First-principles data

Calculations on neutral Al_Hf in Hf2PdAl3 (space group P63/mmc, #194) (36-atom simulation cell, with respect to the elemental phases) with PET-OMat-S (machine-learned potential) yield a formation energy of 0.87 eV.